Calculated properties

## Br₃Cl₂FV₂, two-dimensional (2D) nanosheet
HSE03 results
remark: doubtful: it includes the strain energy of another functional's geometry
energy of mixing from V2Cl3Br3 and V2F3Br3 as such sheets: -23.14 meV/atom